r2SCAN meta-GGA predicts that Mo4Ti3 (space group I4/mmm) ((001)-plane biaxial strain: -1.6%) has a perpendicular strain ε⊥ along the (001) normal of 1.422 %.
MACE-MPA-0 (machine-learned potential) predicts that Sc4ZrNi5 (space group P4/mmm) (remark: without LO-TO splitting) has a maximum zone-center phonon frequency (no LO-TO splitting) of 230 cm-1.